Calculated properties

DFT-r2SCAN gives Hf2N2Te (P-3m1) a G of 78 GPa and a Young modulus of 199 GPa.
DFT-r2SCAN predicts that ScHf3C4 (Pm-3m) has a G of 161 GPa and a Young modulus of 390 GPa.
DFT-r2SCAN predicts that La3YSi8 (P-4m2) has a G of 38 GPa and a Young modulus of 98 GPa.
DFT-r2SCAN predicts that YSbO4 (P-1) has a G of 68 GPa and a Young modulus of 178 GPa.
r²SCAN+U predicts that Tb2CrTaO7 (P4122) has a G of 108 GPa and a Young modulus of 273 GPa.
DFT-r2SCAN predicts that Er2SiO4Se (Pbcm) has a G of 71 GPa and a Young modulus of 180 GPa.
DFT-r2SCAN predicts that Cu4CdZnSn2S8 (P-42m) has a G of 28 GPa and a Young modulus of 75 GPa.
r²SCAN+rVV10 gives AgCuZnSiTe4 (I-4) a G of 22 GPa and a Young modulus of 59 GPa.
DFT-r2SCAN gives β-InI3 a G of 3 GPa and a Young modulus of 8 GPa.
DFT-r2SCAN predicts that Lu2ZnS4 (R-3m) has a G of 35 GPa and a Young modulus of 92 GPa.
r²SCAN+U predicts that Lu2CrTaO7 (Imma) has a G of 113 GPa and a Young modulus of 285 GPa.
r²SCAN+rVV10 gives MgGaSiAs3 (C2221) a G of 37 GPa and a Young modulus of 93 GPa.
DFT-r2SCAN predicts that Pt2TiO6 (C2/m) has a G of 60 GPa and a Young modulus of 161 GPa.
r²SCAN+U gives BaCu14O8 (F222) a G of 6 GPa and a Young modulus of 17 GPa.
r²SCAN+rVV10 predicts that Fe2VSe3 (P21/m) has a G of 20 GPa and a Young modulus of 50 GPa.
DFT-r2SCAN gives CaAgVO4 (Pnma) a G of 33 GPa and a Young modulus of 84 GPa.